Calculated properties

SOCl₂ on p(2×2)-O/Ru(0001), 0.25 ML O in hcp hollows, adsorbed without dissociation, 0.99/nm² by r²SCAN+rVV10 (remark: at best metastable, as a reacted form is lower in r2SCAN+rVV10) → total Bader charge summed over the adsorbate atoms, net of nuclear charge -0.12 e, Δφ upon adsorption -0.17 eV
C(CHCH)CHCHCHCH ring adsorbed on Mo(110) by rev-vdW-DF2 → q_Bader(ads) -1.76 e, work function change upon adsorption at one adsorbate per 1.12 nm² -0.71 eV, maximum harmonic vibrational wavenumber of the adsorbate 3083 1/cm